DFT results

[revPBE+D3(BJ)] AlBP2 (C2/m, No. 12), substitutional Ge on the P site (next to 1 B), 25% Ge (remark: doubtful): density of states N(E) averaged over approximately E_F ± 0.4 eV = 0.116 states/eV per atom
[PBEsol] Pd (Fm-3m), Co substituting for Pd, 1 in 27 (remark: doubtful: the average over energy may be far from the value at the Fermi level itself, and can even change the other way): density of states N(E) averaged over approximately E_F ± 0.4 eV = 1.510 states/eV per atom, spin polarization near the Fermi level = -19.42 %
[LDA] orthorhombic Sb2Se3 (Pnma, No. 62), sheet, 1 layer: electron affinity (EA) = 4.47 eV [experiment: Sb2Se3 (Pnma): electron affinity 4.15 eV]
[HSE06] ordered Ba0.25Sr0.75Cl2 (Pm-3m, No. 221) (remark: doubtful: it includes the strain energy of another functional's geometry): excess enthalpy over a mechanical mixture of Fm-3m SrCl2 and Fm-3m BaCl2 = 6.235 meV per atom
[HSE06@PBE] MgSiSb2 (Pna21), (010) surface, 4.5 Å film: calculated E_gap = 1.41 eV
[PBE+D3(BJ)] CdI2-type MgBr2 (P-3m1, No. 164), substitutional Te on the Br site, under -0.5% of biaxial strain in the (0001) plane, 1 in 18: substitution energy = 3.33 eV
[PBE] TaSnS2 (P63/mmc, No. 194), substitutional Se on the S site, 1 in 16: substitution energy = 0.52 eV
[PBE+D3(BJ)] BiSbSe2Te (R3m, No. 160), sheet, 3 layers: electron affinity (EA) = 4.76 eV
[PBE] ZnCd3SSeTe2 (Pmm2): longitudinal sound speed in the polycrystalline material = 3.518 km s⁻¹, transverse sound velocity v_t of the polycrystalline aggregate = 1.758 km s⁻¹, Debye temperature Θ_D from the average sound velocity = 188.4 K
[PBEsol] AgO4I (I41/a, No. 88), (001)-oriented surface, 8.8 Å film: γ_surf = 0.21 J/m²
[PBE+D3(BJ)] AgCuAl2 (Cm, No. 8), (010)-oriented surface, 7.4 Å film (remark: doubtful): density of states N(E) averaged over approximately E_F ± 0.2 eV = 0.258 states/eV per atom
[r2SCAN] LuAuGe (P63mc, No. 186), (11-20)-oriented surface, 4.3 Å film (remark: doubtful: it includes the strain energy of another functional's geometry): γ_surf = 1.27 J/m²